Calculated properties

formula, space group, functional, result, experiment
tetragonal O6 Sn1 Ti2, #136, r2SCAN meta-GGA, ρ 5.22 g cm⁻³; energy above the lowest-energy combination of other phases 39 meV per atom; energy of cohesion 6.10 eV atom⁻¹, -
hexagonal Al3 Cd2 La1, #191, r2SCAN meta-GGA, ρ 5.64 g cm⁻³; energy above the lowest-energy combination of other phases 134 meV per atom; DOS at the Fermi level 0.50 per eV per atom, -
In2Sn3S7, P21/m, r²SCAN+rVV10, ρ 4.96 g cm⁻³; energy above the lowest-energy combination of other phases 31 meV per atom; energy of cohesion 3.70 eV atom⁻¹, -
Hg4Te3S, P-4m2, r²SCAN+rVV10, ρ 7.82 g cm⁻³; energy above the lowest-energy combination of other phases 30 meV per atom; energy of cohesion 1.85 eV atom⁻¹; DOS at the Fermi level 0.01 per eV per atom, -
CaLaMgTaO6, Pc, r2SCAN meta-GGA, ρ 6.48 g cm⁻³; energy above the lowest-energy combination of other phases -22 meV per atom; energy of cohesion 6.66 eV atom⁻¹, -
tetragonal P4 Zn1, #92, r²SCAN+rVV10, ρ 3.47 g cm⁻³; energy above the lowest-energy combination of other phases 36 meV per atom; energy of cohesion 3.32 eV atom⁻¹, -
keatite SiO2, -, r2SCAN meta-GGA, ρ 2.44 g cm⁻³; energy above the lowest-energy combination of other phases 11 meV per atom; energy of cohesion 6.46 eV atom⁻¹, SiO2 (cristobalite): cohesive energy 1845 kJ/mol; SiO2 (hexagonal quartz-like): density 2.65 g/cm³
trigonal Au2 Ca3 P4 Zn2, #164, r2SCAN meta-GGA, ρ 5.74 g cm⁻³; energy above the lowest-energy combination of other phases 21 meV per atom; energy of cohesion 3.61 eV atom⁻¹; DOS at the Fermi level 0.07 per eV per atom, -
orthorhombic Ge1 S3 Sc4, #65, r2SCAN meta-GGA, ρ 3.90 g cm⁻³; energy above the lowest-energy combination of other phases 13 meV per atom; energy of cohesion 5.45 eV atom⁻¹; DOS at the Fermi level 0.35 per eV per atom, -
rhombohedral Gd1 I6 K2 Tl1, #146, r²SCAN+rVV10, ρ 4.36 g cm⁻³; energy above the lowest-energy combination of other phases 44 meV per atom; energy of cohesion 3.15 eV atom⁻¹, -
orthorhombic Ag1 Li3, #59, r2SCAN meta-GGA, ρ 3.19 g cm⁻³; energy above the lowest-energy combination of other phases -4 meV per atom; energy of cohesion 2.02 eV atom⁻¹; DOS at the Fermi level 0.33 per eV per atom, -
Ca4CdTl3, I4/mmm, r2SCAN meta-GGA, ρ 6.48 g cm⁻³; energy above the lowest-energy combination of other phases 0 meV per atom; energy of cohesion 2.46 eV atom⁻¹; DOS at the Fermi level 0.47 per eV per atom, -